DFT results

At the DFT-r2SCAN level, NbZrN3 in R3c shows a crystallographic density Dx of 6.14 g/cc and a cohesion energy of 6.67 eV/atom.
At the DFT-PBE level, AuSrLiGe in F-43m shows a crystallographic density Dx of 7.08 g/cc, a formation energy with respect to competing phases of 188 meV per atom, a cohesion energy of 2.92 eV/atom and a DOS at the Fermi level of 0.117 per eV per atom.
At the r2SCAN+rVV10 level, GaLiI3 in C2/m shows a crystallographic density Dx of 4.32 g/cc, a formation energy with respect to competing phases of -19 meV per atom and a cohesion energy of 2.68 eV/atom.
At the r2SCAN+U level, FeNiNa2O4 in P-1 shows a crystallographic density Dx of 4.56 g/cc and a formation energy with respect to competing phases of 9 meV per atom.
At the DFT-r2SCAN level, Ni3MgH4 in Pm-3m shows a crystallographic density Dx of 6.19 g/cc, a formation energy with respect to competing phases of 129 meV per atom, a cohesion energy of 3.15 eV/atom and a DOS at the Fermi level of 0.37 per eV per atom.
According to DFT-r2SCAN, EuAl2Sb2O7 in R32 has a crystallographic density Dx of 4.89 g/cc and a cohesion energy of 5.37 eV/atom.
At the DFT-r2SCAN level, CaCuAs in P63/mmc shows a crystallographic density Dx of 4.98 g/cc and a cohesion energy of 3.90 eV/atom.
According to r2SCAN+rVV10, GaZn3TlO6 in R3m has a crystallographic density Dx of 7.12 g/cc, a formation energy with respect to competing phases of 29 meV per atom and a cohesion energy of 4.08 eV/atom.
According to DFT-PBE, SnHf2CaO6 in R-3 has a crystallographic density Dx of 5.92 g/cc, a formation energy with respect to competing phases of 39 meV per atom and a cohesion energy of 6.58 eV/atom.
At the DFT-PBE level, NbNdB2S in P3m1 shows a crystallographic density Dx of 6.83 g/cc and a DOS at the Fermi level of 0.21 per eV per atom.
According to DFT-PBE, NiZrB4 in P-62m has a crystallographic density Dx of 5.83 g/cc, a formation energy with respect to competing phases of 154 meV per atom, a cohesion energy of 6.43 eV/atom and a DOS at the Fermi level of 0.57 per eV per atom.
According to r2SCAN+U, BiNiO5As in P-1 has a crystallographic density Dx of 6.71 g/cc and a formation energy with respect to competing phases of -11 meV per atom.